DFT results

[DFT (r2SCAN)] amorphous In-Zn oxide (In:Zn = 5:1), In atom (bonded to 5 O at 2.10 to 2.21 Å), defect-free, quenched sample 6 (remark: such values missed their lab check, which had only other elements; a learned potential made the glass): C_Q(¹¹⁵In) = 132 MHz, EFG asymmetry parameter η = 0.68